First-principles data

## monoclinic ZrO2, As_O, charge 0, spin 1/2, on the O site with 3 Zr at a mean 2.09 Å, about C1 symmetry, nucleus: Zr with 6 O at 2.03 to 2.27 Å and 1 As at 2.83 Å, 2.83 Å from the atom with the most spin
r2SCAN on HSE06 geometries results
remark: this charge is never the stable one; the isotropic part lacks core polarization; in a test radical the isotropic part was over 25% off the all-electron value
⁹¹Zr anisotropic hyperfine coupling constant b (A∥ = a + 2b): -3.26 MHz